First-principles data

When the (110) surface of RuIr4 (I4/m) (12.8 Å film) is calculated with optB88-vdW, the work function is 5.18 eV.

When LaCuAuGe2 (100) (I-4m2) (4.3 Å thick film) is calculated with TM, the work function is 4.04 eV.

We ran AM05 on the (110) surface of VCo3Ga2 (P4/mmm) (3.8 Å film) and found that its work function is 4.36 eV.

When Ca6Pd5Ag (010) (Cmmm) (14.9 Å thick film) is calculated with LDA, the work function is 2.48 eV.

When the neutral Va_Ru defect in a sheet of RuS (supercell of 36 atoms) is calculated with HISS (remark: doubtful), the work function is 4.88 eV.

We ran HSE12 on Sr3InAlSi2 (010) (Imm2) (9.5 Å thick film) and found that its work function is 3.15 eV.

We ran HSE06 on AgIn2Sn2 (110) (I4mm) (11.5 Å thick film) and found that its work function is 3.98 eV.

We ran BEEF-vdW on the (010) surface of V5Mn6Ge (Cmmm) (12.0 Å film) (remark: doubtful) and found that its work function is 4.91 eV.

When TaMn (110) (Pm-3m) (10.7 Å thick film) is calculated with HISS (remark: doubtful), the work function is 4.90 eV.

When Ag4Al3 (100) (Immm) (6.1 Å thick film) is calculated with r²SCAN+SOC, the work function is 4.18 eV.

When BaAu2InSn (110) (P4/nmm) (7.3 Å thick film) is calculated with r2SCAN, the work function is 3.57 eV.

We ran r2SCAN on the (10-10) surface of Mg3La3AuIn2 (P-62m) (13.3 Å film) and found that its work function is 2.91 eV.

When a vanadium substitutional on Ta in a sheet of Hf2TaS3Se3 (doped with 14.3% vanadium) is calculated with PBEsol (remark: doubtful), the work function is 5.05 eV.

We ran rVV10 on the (001) surface of IrCo (I41/amd) (3.7 Å film) and found that its work function is 5.49 eV.

When Cr3Pd7 (100) (C2/m) (13.5 Å thick film) is calculated with r2SCAN (remark: not the ground state), the work function is 4.22 eV.

We ran LDA on the (11-20) surface of Zr2GaC (R-3m) (8.2 Å film) and found that its work function is 3.39 eV.

We ran r2SCAN on TiTaNbRu3 (110) (P4mm) (4.3 Å thick film) and found that its work function is 4.41 eV.

When Co5Ag3 (100) (Imm2) (6.6 Å thick film) is calculated with r2SCAN, the work function is 4.15 eV.

When Nb8V2Mo (100) (C2/m) (15.1 Å thick film) is calculated with HSE06, the work function is 4.07 eV.

When TiMoC2 (10-10) (R-3m) (5.3 Å thick film) is calculated with r2SCAN, the work function is 4.16 eV.

We ran HSE06 on Sc2Rh4Pt2B (101) (I4/mmm) (4.6 Å thick film) and found that its work function is 4.68 eV.

When Sc2AsTe (10-10) (R-3m) (11.3 Å thick film) is calculated with HSE06, the work function is 3.49 eV.

We ran r²SCAN+D3(BJ)-ATM on a sheet of Nb2Te (P4/nmm) (2 layers) and found that its work function is 3.85 eV.

We ran r²SCAN+rVV10 on the (10-10) surface of ScPtNiGa (P63mc) (3.6 Å film) and found that its work function is 3.79 eV.